Simulation summary

At the Stillinger-Weber (force field) level, ordered HgS$_{0.5}$Se$_{0.5}$ in P$\bar{4}$m2, No. 115 shows a Hill shear modulus of 21.27 GPa, a Young's modulus (Voigt–Reuss–Hill average) of 56.99 GPa, an elastic stiffness constant C$_{11}$ of 90.50 GPa, an elastic stiffness constant C$_{12}$ of 38.99 GPa, an elastic stiffness constant C$_{13}$ of 48.67 GPa and an elastic stiffness constant C$_{33}$ of 80.32 GPa.